lanthanum-substituted ZrO₂ in the ferroelectric o-phase (Pca21) with a cation doping level of 6.25%, a compensating vacancy concentration of 1.56% of O sites and sequential dopant filling of adjacent (001) cation layers, fully relaxed Zr₃₀La₂O₆₃ supercell, single-domain, x_1 along the long axis and x_3 along P, with P referenced to fluorite
functional: r²SCAN+rVV10
remark: not checked against measurements
elastic tensor component C44: 80 GPa
elastic tensor component C55: 80 GPa
elastic tensor component C66: 111 GPa

vacancy-compensated Ba-doped Pca2₁ ZrO₂, Ba on 3.12% of cation sites and vacancies on 1.56% of O sites, biaxially strained (+2%) (001) film, one Zr₃₁BaO₆₃ special quasi-random supercell, monodomain state, direction 1 the long axis and direction 3 the polar axis, with P measured from fluorite
functional: LDA
remark: not checked against measurements
elastic tensor component C44: 79 GPa
elastic tensor component C55: 73 GPa
elastic tensor component C66: 98 GPa

polar orthorhombic (Pca21) HfO2 with Zr on 25% of the cation sites, with the dopants filling adjacent cation planes in turn, normal to the polar phase's c axis, stress-free, Hf24Zr8O64 cell, single domain, axis 1 the long one and 3 along the polarization as counted from fluorite
functional: PBEsol
remark: not checked against measurements
elastic tensor component C44: 89 GPa
elastic tensor component C55: 91 GPa
elastic tensor component C66: 131 GPa

polar orthorhombic (Pca2_1) HfO₂, Si on 3.12% of cation sites, uncompensated O vacancies on 3.12% of O sites, 0 GPa, Hf₃₁SiO₆₂ quasirandom supercell, single configuration, single domain, 1-axis on the long axis, 3-axis on the polarization vector as defined from cubic fluorite
functional: HSE06
remark: not checked against measurements
elastic tensor component C44: 93 GPa
elastic tensor component C55: 83 GPa
elastic tensor component C66: 117 GPa

Ga- and Ta-codoped o-HfO₂ (Pca2₁), Ga at 12.5% and Ta at 12.5% of the cation sublattice, 0 GPa, Hf₂₄Ga₄Ta₄O₆₄ quasirandom supercell, single configuration, single domain, 1-axis on the long axis, 3-axis on the polarization vector as defined from cubic fluorite
functional: PBEsol
remark: not checked against measurements
elastic tensor component C44: 75 GPa
elastic tensor component C55: 66 GPa
elastic tensor component C66: 104 GPa